ωB97M-V//r2SCAN+rVV10 run on a-SiO2 with 4.1 OH/nm², etch step (*O)2SiF2 + HF(g) + NH3(g) → (*O)SiF3 + *OH + NH3(g) (HF breaking the Si-O back bond, with NH3 as the proton's relay), one Si at the site coordinated before the step to F at 1.58 and 1.58 Å and O at 1.59 and 1.61 Å, 1.45 nm² simulation cell (remark: not checked against measurements; a better way to the gas may need less; one patch of a glass that a learned potential made; one site of one small amorphous model; the product is barely a minimum; the reference surface relaxed to a lower form; the surface is metastable, as it has a lower form) finished: ΔE_des of the gaseous product = 0.75 eV